DFT results

We ran r2SCAN meta-GGA on La2O2Se (No. 194) (absolute temperature 300 K) and found that its wavenumber below which modes carry 50% of the heat in a polycrystal with 100 nm grains is 83 cm^-1 and its wavenumber below which modes carry 90% of the heat in a polycrystal with 100 nm grains is 135 cm^-1.
We ran r2SCAN meta-GGA on WMn2Se4 (No. 1) (absolute temperature 300 K) and found that its wavenumber below which modes carry 50% of the heat in a polycrystal with 100 nm grains is 37 cm^-1 and its wavenumber below which modes carry 90% of the heat in a polycrystal with 100 nm grains is 67 cm^-1.